Simulation summary

3-atom Mo cluster on Ru(0001), with a full layer of H in fcc hollows, best structure found, including reacted configurations; r2SCAN+rVV10 (remark: this method missed its lab check; it reacts with the surface, and a lower structure may well be missing); energy per atom to break the cluster up completely into isolated adatoms on the surface 1.54 eV; E_form per atom (vs. bulk metal) 0.98 eV; binding energy per atom relative to free atoms (positive = bound) 5.00 eV
3-atom W cluster on the bare TiN(100) surface, most stable structure located, not reacted with the substrate; PBEsol (remark: the same calculation in r2SCAN+rVV10 missed its lab check); energy per atom to break the cluster up completely into isolated adatoms on the surface 1.92 eV; energy to remove one atom from the cluster as an isolated adatom 2.67 eV; E_form per atom (vs. bulk metal) 3.18 eV; binding energy per atom relative to free atoms (positive = bound) 5.97 eV
adsorbed Au cluster of size n = 3 on Si(111) whose top Si atoms each carry one H, best structure found, including reacted configurations; r2SCAN+rVV10 (remark: this method missed its lab check; it reacts with the surface, and a lower structure may well be missing); energy per atom to break the cluster up completely into isolated adatoms on the surface 1.45 eV; E_form per atom (vs. bulk metal) 1.20 eV; binding energy per atom relative to free atoms (positive = bound) 2.62 eV